Computed values

Crystal & Space group & Case & Theory & Remark & Result & experiment \\
\hline
ordered RuGe0.75Si0.25 & R3, no. 146 & -0.75% (0001) biaxial strain & r2SCAN meta-GGA & - & strain energy 2.186 meV atom⁻¹; average of the two in-plane principal stresses (tension taken as positive) -3.185 GPa & - \\
SnSSe & - & atomically thin sheet & HSE06@PBE & - & theoretical VBM–CBM gap 0.8 eV & - \\
AlB3N4 & Imm2, no. 44 & at 4.5 GPa & r2SCAN+D3(BJ) & - & cell volume per atom 9 Å^3/atom & - \\
In6PN5 & P31m, no. 157 & - & GGA-PBEsol & - & cell volume per atom 17 Å^3/atom & - \\
Pd3Ni3Mg2N2 & P4mm & - & MACE-MPA-0 (machine-learned potential) & doubtful: it relaxed to a cell whose proportions differ from the given one's by over 8% & lowest optical-branch frequency at the BZ center (negative for an imaginary mode) 28.43 cm^-1 & - \\
GeSi2N4 & Pm, no. 6 & - & GGA-PBE & - & cell parameter a 7.812 Å; unit-cell parameter b 2.996 Å; length of lattice vector c 7.841 Å; density 3.849 g/cc; nearest-neighbor distance averaged over all atoms 1.763 Å; β (conventional cell) 119.6 ° & - \\
Cr7PtO12 & R-3 & - & r2SCAN meta-GGA & - & net spin moment 1.0 μ_B/atom & - \\
LaYO3 & P3m1, no. 156 & - & optB88-vdW & - & lowest optical-branch frequency at the BZ center (negative for an imaginary mode) 119.3 cm^-1 & - \\
Cu2PbO2 & C2/c & -2.25% biaxial strain in the (010) plane, other dimensions held & r2SCAN meta-GGA & doubtful & harmonic average of the effective mass of holes over crystal directions 1.348 mₑ & - \\
paraelectric LiTaO3 & - & - & HSE06@PBE & - & theoretical smallest direct gap 5.137 eV & LiTaO3 (R3c): smallest direct gap = 4.9 eV (298 K) \\
BaPbPI & Pmm2 & at 1 GPa & HSE06 hybrid DFT & - & theoretical smallest direct gap 1.231 eV & - \\
NaFeF3 & Cmcm, no. 63 & nonmagnetic calculation & GGA-PBE & doubtful: it includes the strain energy of another functional's geometry & E − EFM (reference started ferromagnetic) 1342 meV per Fe atom & - \\
VAu4 & I4/m, no. 87 & -2.4% (110) biaxial strain & DFT-LDA & - & net spin moment 0.3 μ_B/atom & unstrained VAu4 (I4/m): saturation moment per atom = 0.2 μB (approximate, one of several experimental values) \\
β-cristobalite SiO2 & Fd-3m, no. 227 & at 1.5 GPa & GGA-PBE & - & average electron effective mass 0.59 mₑ & SiO2 (amorphous): electron mass = 0.5 m_e (film, tunnelling effective mass, thermally grown thin oxide, Fowler-Nordheim tunnelling) \\
Zr2PtNiSi4 & Pm, no. 6 & (001)-plane biaxial strain: +2%, cell clamped out of plane & GGA-PBE & - & theoretical VBM–CBM gap 0.0 eV & - \\
RuCoNi & I4mm & on the lattice of FeCoNi & DFT-LDA & - & density of states at the Fermi level 1.672 states/eV per atom; mean Fermi speed 2.796 10⁵ m/s; maximum atom-resolved spin moment 0.002 μB & - \\
gamma-TiAl & P4/mmm, no. 123 & - & GGA-PBEsol & - & lowest optical-branch frequency at the BZ center (negative for an imaginary mode) 270.7 cm^-1 & - \\
HfTa3Se8 & I-42m, no. 121 & - & SCAN & doubtful & density of states N(E) averaged over approximately EF ± 0.4 eV 0.771 states/eV per atom & - \\
AuAgSn8 & C222, no. 21 & - & GGA-PBEsol & - & density of states N(E) averaged over approximately EF ± 0.2 eV 0.462 states/eV per atom & - \\
YNi & Pm-3m, no. 221 & - & PET-OMat-S (machine-learned potential) & - & relative energy E_rel (reference: Pnma structure) 62.78 meV atom⁻¹ & - \\
B32 LiCd & - & - & GGA-PBEsol & - & density of states N(E) averaged over approximately EF ± 0.2 eV 0.326 states/eV per atom; mean Fermi speed 10.40 10⁵ m/s; G_Hill 18.83 GPa; isotropic Young's modulus in the Voigt–Reuss–Hill (VRH) scheme 49.22 GPa; elastic stiffness coefficient c11 50.83 GPa; elastic stiffness coefficient c12 38.35 GPa & - \\
AgCu3Co2Sn2 & R3m & - & GGA-PBEsol & - & density of states N(E) averaged over approximately EF ± 0.2 eV 0.588 states/eV per atom; spin polarisation of the electronic states near the Fermi level -28.46 %; maximum atom-resolved spin moment 0.802 μB & - \\
ordered Ba0.5Sr0.5HfO3 & P4/mmm, no. 123 & (001)-plane biaxial strain: +3%, cell clamped out of plane & r2SCAN meta-GGA & doubtful & strain energy 31.22 meV atom⁻¹ & - \\
ScBa2TaO6 & Pmm2, no. 25 & - & GGA-PBEsol & - & cell volume per atom 14 Å^3/atom & - \\